Within HSE06, a substitutional Ga impurity at the Al site next to a substitutional Hf impurity at the Al site in AlN (charge 0, spin 1/2, about C1 symmetry, nucleus: Al with 4 N at 1.87 to 1.90 Å, 5.33 Å from the atom with the most spin) is found to have a quadrupole coupling eQVzz/h of ²⁷Al of 2.27 MHz, a field-gradient asymmetry η of 0.57, a net spin on the atom (in its Voronoi cell) of 0.008 electrons, a net s spin on the atom (in its PAW sphere) of 0.003 electrons, a net p spin on the atom (in its PAW sphere) of 0.003 electrons and a net d spin on the atom (in its PAW sphere) of 0.001 electrons.
Mo on Al's site in alpha-Al2O3 (R-3c) (charge +1, spin 1, about C1 symmetry, nucleus: Al with 6 O at 1.83 to 1.99 Å, 3.54 Å from the atom with the most spin, mean of 2 alike) was studied in r2SCAN on HSE06 geometries, where its quadrupole coupling eQVzz/h of ²⁷Al equals 2.66 MHz and its net spin on the atom (in its Voronoi cell) equals 0.004 electrons.